First-principles data

CCSD(T)//ωB97X-D3(BJ) predicts that the gas-phase dissociative electron attachment e⁻ + SH(OMe) → SH⁻ + OCH3 (remark: not checked against measurements) has a thermochemical reaction threshold ΔE(0 K) of 0.29 eV.
ωB97M-V/C-PCM//B3LYP-D4 predicts that the aqueous cleavage of the Si-H bond of Si(BH3⁻)(SiH3)(OH)-H (a cluster model of silicon with boron) by HF (3 further explicit waters, etchant at 1 mol/L, associative path) (remark: this method missed its lab check) has a Gibbs energy of activation at 25 °C taken as the largest increase from the reactants or any preceding minimum of 122.7 kJ mol⁻¹ and a log10(k_Eyring/s⁻¹) per bond at 25 °C with 1 mol/L etchant of -8.7.
harmonic transition-state theory on RPBE//rev-vdW-DF2 gives the dissociation of SiHOC(CF3)(CHC(CF3)(O))* into hfac* and SiH* on the Rh(211) surface (hfac: hexafluoroacetylacetonate) (remark: a lower path, on which other bonds change too, may exist; the saddle is mainly another motion than the bond's breaking) a log10 of the forward rate coefficient in s⁻¹ at 200 °C of -3.4, a log10 of the forward rate coefficient in s⁻¹ at 300 °C of -0.7, a log10 of the forward rate coefficient in s⁻¹ at 400 °C of 1.2 and a log10 kb (s⁻¹ per site, unit coverages) at 300 °C of -1.6.
PBEsol + Boltzmann transport gives RhSi (Pnma, No. 62) (remark: the same calculation in r2SCAN missed its lab check) a phonon-limited electrical resistivity along a at 673 K of 568 μΩ cm, an electrical resistivity due to phonon scattering at 673 K, current along b of 69.0 μΩ cm, a phonon-limited electrical resistivity along c at 673 K of 164 μΩ cm and a phonon-limited electrical resistivity at 673 K, averaged over directions of 134 μΩ cm.
r²SCAN+rVV10 gives the reaction Si-H + H2O → Si-OH + H2 of one molecule with one Si-H bond in a-Si:H with C_H = 10 at.% (simulation cell: H12Si108) (at one 1.49 Å bond picked as typical, with the attacked Si bonded to H at 1.49, H at 1.49, Si at 2.30 and Si at 2.30 Å, and the leaving H to 1 Si) (remark: a learned potential made the glass) a calculated gamma-point energy gap of the simulation cell before exposure to the molecule of 1.25 eV, a calculated supercell band gap at Γ with the unreacted molecule nearby of 1.28 eV, a calculated zone-center band gap of the transition-state supercell of 1.20 eV and a calculated cell bandgap at the Γ point after the reaction of 1.26 eV.
r2SCAN predicts that Si at the Σ13 (320)[001] symmetric tilt grain boundary in fcc Cu (one solute atom per 0.69 nm²) (remark: not checked against measurements) has a segregation energy to the free surface, referenced to a substitutional solute in bulk Cu, without solute migration to another surface site after cleavage (negative favours segregation) of -0.35 eV.
rev-vdW-DF2 gives Ir(CH2CHCH2)3* → Ir(CH2CHCH2)2(CH2CHCH)* + H* on Ir(111) (remark: this method missed its lab check; the barrier may be too low, as DFT didn't follow the whole path; no saddle, as the path falls straight to the products) a top of the proposed energy profile, referenced to the adsorbed reactant of 0.26 eV and an E_max(proposed path) − E(gas-phase reactant) of -1.10 eV.
r²SCAN+rVV10 predicts that tetragonal PbTiO3:Ta (Ta_Ti at a head-to-tail 90° DW, wall plane (101)) (charge state +1, defect at fractional coordinates (0.5, 0.5, 0.5) of the nonpolar parent cell, one defect per 89 Å² of domain wall) has a shortest Ta bond length at the most stable site at the domain wall of 1.88 angstrom, a QTAIM (Bader) net charge of Ta at its lowest-energy position at the domain wall of 2.98 e, a shortest bond length of Ta in the energetically favored domain of 1.84 angstrom and a Bader charge of Ta in its preferred domain of 2.97 e.
r²SCAN+rVV10 gives Cl-covered RuAl(110) at a coverage of 1.0 Cl atoms/nm², starting from the clean surface (1.00 nm² surface cell) (remark: r2SCAN+rVV10's magnetism here may be an artefact) a mean Bader charge (added Cl bonded to 1 Al and 2 Ru) of -0.66 e, a mean Cl-Ru bond length (added Cl bonded to 1 Al and 2 Ru) of 2.491 Å and a mean Cl-Al bond length (added Cl bonded to 1 Al and 2 Ru) of 2.410 Å.
r²SCAN+rVV10 gives AlN (wurtzite), In content 16.7% of cation sites ((0001) thin film under 0% biaxial strain, one quasirandom Al40In8N48 supercell) (remark: this method missed its lab check) a piezoelectric coupling coefficient kt^2 of 5.7 %.
r²SCAN+rVV10 predicts that Al-substituted polar orthorhombic HfO2 with Al on 6.25% of cation sites and 1.56% of the O sites vacant to compensate it (coherent with the (001) plane of the polar phase at -2% biaxial strain, in its own most stable orientation, one SQS supercell (Hf30Al2O63)) has a V per cation of 32.84 Å3 and an average in-plane normal stress, (σ1 + σ2)/2, tension positive of -0.3 GPa.
RPBE at r²SCAN's lattice predicts that a pair made of an interstitial H atom and Li at the Ga position in monoclinic Ga2O3 (defect charge -1, Ga site with coordination number 4, local symmetry Cs) has a H–O bond length at the defect of 0.974 angstrom, a H···O distance from the defect H atom to the nearest acceptor it points toward of 2.157 angstrom and an average distance between the defect Li atom and 2 neighboring O atoms of 1.800 angstrom.
HSE06 ΔSCF on r²SCAN geometries predicts that the O atom (of those within 4 Å) whose 1s level changes most at an O vacancy (charge 0) in In-Ga-Zn oxide (amorphous, 4:2:3 metal atomic ratio) (remark: not checked against measurements; a learned potential made the glass; some sites may ionize in a larger cell; some sites include a lasting rearrangement of the glass) has a ΔEB(O 1s) relative to the O average in the defect-free film (mean of 19 sites) of -0.26 eV, a ΔBE(O 1s) relative to the O mean in the defect-free film (min of 19 sites) of -0.98 eV, an O 1s BE shift vs. the defect-free film's O mean (highest of 19 sites) of 0.36 eV, an O 1s ΔBE spread (1σ over 19 sites) of 0.36 eV, an O 1s XPS binding energy shift from the oxygen average of the defect-free film, mean of the 3 sites coordinated to 3 In and 1 Zn of -0.20 eV and an average O 1s chemical shift for oxygen bonded to 1 In, 1 Ga and 1 Zn (3 sites, relative to the mean oxygen binding energy in the defect-free film) of -0.51 eV.
r²SCAN+rVV10 predicts that perovskite CaTiO3 with 1 Mg for Ti and 2 La for Ca in 8 formula units (lowest arrangement found, stress-free, space group P1, pseudocubic axes a ≤ b ≤ c) (remark: not checked against measurements) has a unit-cell edge length a of 3.837 angstrom, a cell length b of 3.847 angstrom, a unit-cell edge length c of 3.855 angstrom and a cell volume per formula unit of 56.90 Å3.
ωB97M-V//ωB97X-D3(BJ) predicts that gaseous Hf(CH2tBu)Cl2 (name: dichloro(neopentyl)hafnium) (remark: not checked against measurements) has an AEA of 1.06 eV.
optB88-vdW//rev-vdW-DF2 predicts that the reaction Ru(C2H5)Cp(CO)2* → RuCp(CO)2* + C2H5* on Ru(10-11) (remark: the same calculation in rev-vdW-DF2 missed its lab check; further bonds break past the saddle) has a forward activation barrier from the adsorbed reactant of 0.70 eV and a saddle-point energy with respect to the gaseous reactant of -2.47 eV.
LAK + a wind-force scattering model predicts that a single Al self-diffusion hop by the vacancy mechanism in PdAl (P2_13, No. 198) (3.01 Å hop along (-0.19, 0.31, 0.5) in fractional coordinates) (remark: the same calculation in r2SCAN missed its lab check; its sign is often wrong in transition metals) has a wind effective valence times resistivity, K, with the current parallel to the atomic jump (negative sign for a wind force along the electron flow) of -110 μΩ cm.
r2SCAN predicts that an In atom (bonded to 6 O; 3.95 Å from the defect) at interstitial H (charge +1; as a hydroxyl; nearest metals Ga at 2.4 Å, Ga at 2.5 Å, In at 2.7 Å, Ga at 2.8 Å and Ga at 3.0 Å) in a-InGaO (In:Ga = 1:5) (remark: not checked against measurements; a learned potential made the glass; without the cell's charged background, about 0.2 eV higher per unit of positive charge; with the core hole its sign may differ) has an initial-state In 1s core-level shift (CLS) from the mean In binding energy in the defect-free film of -0.06 eV and an initial-state In 1s core-level binding energy shift relative to the same atom in the defect-free structure of -0.01 eV.
r²SCAN+rVV10 predicts that a surface Si atom (bonded to 2 O and C, and to O of the adsorbate; 1.9 Å below the adsorbate-free surface's top heavy atom) beside reacted OH (bonded to the surface, from which CH3 came loose) on amorphous SiO2 with a surface Si-CH3 density of 4.1 nm⁻² (at a coverage of 0.69/nm²) (remark: one small patch, and a learned potential made the glass; other products may be lower) has a min. Si-O bond distance of 1.62 angstrom, a largest bond length d(Si–O) of 1.64 angstrom, a silicon–carbon bond length of 1.84 angstrom and a Si–O(ads) bond length of 1.64 angstrom.
LAK predicts that Ti3SiC2 (P6_3/mmc, No. 194) (r2SCAN-optimized geometry) has a (ρ₀λ)_a, constant mean free path of 15.3 ×10⁻¹⁶ Ω m², a resistivity–mean free path product for transport along c, constant-λ approximation of 14.0 ×10⁻¹⁶ Ω m² and a ρλ product (constant mean free path, from the direction-averaged conductivity) of 14.8 ×10⁻¹⁶ Ω m².
r²SCAN-D4//ωB97X-D3(BJ) predicts that the gas-phase reaction Hf(CH3)2Cp2 + cyclo[NHSiH2NHSiH2] → Hf(cyclo[NSiH2NHSiH2])(CH3)2Cp + CpH (second reactant: a molecular model of a silazane ring of two Si; surface modeled: silicon nitride) (remark: not checked against measurements; a structure keeps a stray imaginary mode) has a molar reaction enthalpy ΔrH at T = 298 K of 53.3 kJ mol⁻¹.
RPBE//r²SCAN+rVV10 predicts that the etch step COF2(g) → COF (on 1 O and 2 Sr) + F (on 3 Sr and 1 Ti) (COF2 breaking its C-F bond) on bare tetragonal SrTiO3(001), SrO-ended (1.21 nm² cell) (remark: not checked against measurements) has a reaction energy from the separated reactants to the product of -3.43 eV.
ωB97M-V//ωB97X-D3(BJ) predicts that the gas-phase dissociative electron attachment e⁻ + ZnMe2 → ZnMe + CH3⁻ (remark: not checked against measurements) has a thermochemical reaction threshold ΔE(0 K) of 3.13 eV.
LDA predicts that layered hexagonal (held flat) AlN with Mg on 12.5% of the cation sites and Ti on 12.5% of the cation sites (stress-free, one quasi-random Al36Mg6Ti6N48 cell) (remark: not checked against measurements) has a ΔE vs. wurtzite (B4) of 56.8 meV per formula unit.
HSE06-D3(BJ)//r²SCAN+rVV10 with a ωB97M-V cluster correction predicts that the etch step (*Si)2(*SiH)SiF + HF(g) + H2O(g) → (*Si)(*SiH)SiF2 + *SiH + H2O(g) (HF breaking the Si-Si back bond, with H2O as the proton's relay; biaxially strained by -2%) on Si(100)-(2×1):H with one H per dimer atom (1.14 nm² surface cell) (remark: r2SCAN+rVV10 missed its lab check on barriers; a higher saddle may lie on the way; the saddle covers only a later part of the step; the saddle covers only part of the step) has a reverse activation energy relative to the adsorbed products of 1.75 eV.
PBE0-D3(BJ)//ωB97X-D3(BJ) predicts that dissociative ionization of gaseous InH(OH2) by electron impact to give InH + H2O⁺ + 2 e⁻ (remark: not checked against measurements) has a thermochemical reaction threshold ΔE(0 K) of 12.68 eV.
PBEsol on r²SCAN+rVV10 geometries predicts that perovskite-type CaTiO3 in which aluminum replaces 1 of the titanium atoms and fluorine replaces 1 of the oxygen atoms in 8 formula units (minimum-energy configuration among those sampled, fully optimized, P1 symmetry, a ≤ b ≤ c in pseudocubic notation) (remark: not checked against measurements) has an average Born effective charge of F along the a axis of -1.39 e, an average Born dynamical charge of F along b of -1.39 e and an average Born effective charge of F along the c axis of -2.05 e.
r²SCAN+rVV10 predicts that the reaction C2H5* + H* → C2H6(g) (recombinative desorption) at two bonded surface atoms (Ga-C2H5 and N-H) on GaN (11-20) surface, otherwise clean (1.14 nm² surface cell) (remark: not checked against measurements) has an E_rxn to fully separated products of 0.95 eV, a ΔE(ads. products), pre-desorption reaction energy of 0.56 eV and a desorption energy of the gas-phase product of 0.39 eV.
ωB97M-V//ωB97X-D3(BJ) gives the gas-phase dissociation MoCp(allyl)⁻ → Mo(allyl)⁻ + Cp (remark: not checked against measurements; a ground state's spin is unsure) a D(0 K) of 4.47 eV.
r²SCAN+rVV10 predicts that the reaction AsH3(g) → AsH2* + H* (dissociative adsorption) at two bonded surface atoms (bare Ge and bare Ge) on otherwise H-covered Ge(110) (1.36 nm² cell) (remark: this method missed its lab check on barriers) has an Ea from the adsorbed state of 0.66 eV, a TS energy vs. separated reactants of 0.00 eV and a reverse barrier of 1.82 eV.
DD-r²SCAN predicts that an interstitial Ir atom in monoclinic HfO2 (P2_1/c, No. 14) (lowest formation energy configuration for each q) (remark: the supercell may bias an open shell's anisotropy; not checked against measurements) has a strain derivative of the defect formation energy, dE_f/dε, for biaxial tension in the (001) plane, q = +2, EF at the VBM of -169 meV/% and a linear coefficient of E_f(ε) for uniaxial stress in the [100] direction, ε > 0 in tension, charge state +2, εF at the VBM of -41 meV/%.
HSE06 gives Ge_2O≡Ge dangling bond near the Ge(001)/Al2O3 interface (0.9 Å into the Ge from interface 1, the upper (001) face of Ge against Al2O3, total charge 0, reaction: Ge• + H2 → Ge-H + H) (remark: one path at one site in one model; the released atom ends up bonded, not free; not checked against measurements) a forward energy barrier of 0.69 eV.